Calculated properties

amorphous-phase InGaZnO4, O atom (bonded to 2 Ga and 1 Zn; 3.83 Å from the defect) at an O vacancy holding one H (charge +1; as H on metal; the missing O was bonded to 1 Ga and 2 Zn; nearest metals Zn at 1.8 Å, Zn at 2.6 Å, Ga at 3.5 Å, Zn at 3.6 Å and Zn at 3.6 Å)
functional: HSE06 on r2SCAN geometries
remark: such values missed their lab check; a learned potential made the glass; includes a lasting rearrangement of the glass
NQCC C_Q for ¹⁷O: 5.43 MHz